[DFT (PBEsol)] wurtzite gallium mononitride: bulk modulus B = 190 GPa; vs experiment: bulk modulus = 195 GPa (wurtzite)
[DFT (PBEsol)] BeO in Fm-3m: bulk modulus B = 253 GPa; vs experiment: BeO (P63mc): bulk modulus = 224.4 GPa (ground-state structure, not zinc-blende)
[DFT (PBEsol)] NaMgSb in P4/nmm: bulk modulus B = 29 GPa
[DFT (PBEsol)] ordered Ga0.5Al0.5N in P3m1, #156: bulk modulus B = 196 GPa
[DFT (PBEsol)] NbMoSiC in P-6m2, #187: bulk modulus B = 234 GPa
[DFT (PBEsol)] wurtzite Si0.5Ge0.5 in P63mc, #186: bulk modulus B = 81 GPa
[PET-OMAD-S (machine-learned potential)] LaYS2 in P4/mmm, #123: bulk modulus B = 96 GPa
[DFT (r2SCAN)] TiMoC in P3m1 (remark: doubtful: the cell is unstable against strain in DFT): bulk modulus B = 231 GPa